## hexagonal Nb5Ge3
DFT-r2SCAN results
principal component of the electric field gradient at the germanium site: 8.42 ×10²¹ V/m²
asymmetry parameter η of the Ge EFG tensor: 0.79
Ge NQCC (absolute value): 39.9 MHz
highest pure quadrupole resonance frequency of germanium: 6.30 MHz

## Hg(ClO3)(OH) (Pbcm)
r²SCAN+rVV10 results
O 2p electron count per atom (filled states): 4.8
normalized first moment of the occupied O 2p projected density of states about the VBM: -3.09 eV

## Ga4NiHf (No. 63)
DFT-r2SCAN results
free-carrier plasma frequency: 3.78 eV
square root of the mean-square Fermi velocity: 5.11 ×10⁵ m/s
bulk resistivity × electron mean free path: 20.3 ×10⁻¹⁶ Ω m²
minimum plasma frequency: 3.34 eV
largest intraband plasma frequency: 4.00 eV
resistivity–mean free path product along the best axis: 17.5 ×10⁻¹⁶ Ω m²

## Ni12Ti2P7 (No. 174)
DFT-r2SCAN results
average Ti Bader charge: 1.50 e
average Ni Bader charge: 0.12 e
average P Bader charge: -0.64 e